DFT-PBEsol run on Ni₃MnSe₂S₂ (Cmm2) finished: lowest optical-branch frequency at the BZ center (negative for an imaginary mode) = 99.31 cm^-1
SG4 run on CuAuRb₂Se₂ (C2/m) finished: lowest optical-branch frequency at the BZ center (negative for an imaginary mode) = 24.79 cm^-1
MACE-MPA-0 (machine-learned potential) run on GaAlAg₂GeO₆ (C2) finished: lowest optical-branch frequency at the BZ center (negative for an imaginary mode) = 75.40 cm^-1
PET-OMat-S (machine-learned potential) run on PdCuIn2 (P-6m2) finished: lowest optical-branch frequency at the BZ center (negative for an imaginary mode) = 78.11 cm^-1
PET-OMat-S (machine-learned potential) run on GaIn₄AsSb₄ (Imm2) finished: lowest optical-branch frequency at the BZ center (negative for an imaginary mode) = 32.59 cm^-1
DFT-PBEsol run on SrBaO₂ (P6̄m2), +1% uniaxial strain along [11-20] finished: lowest optical-branch frequency at the BZ center (negative for an imaginary mode) = 97.33 cm^-1, one-third of the trace of the high-frequency dielectric tensor = 4.367, zero-frequency electronic refractive index (directional average) = 2.090
MACE-MPA-0 (machine-learned potential) run on Co₂Y₃Si₃ (C2/m) finished: lowest optical-branch frequency at the BZ center (negative for an imaginary mode) = 68.10 cm^-1
DFT-PBEsol run on AlInMgTe₄ (I4̄) finished: lowest optical-branch frequency at the BZ center (negative for an imaginary mode) = 51.54 cm^-1, one-third of the trace of the high-frequency dielectric tensor = 8.599, zero-frequency electronic refractive index (directional average) = 2.932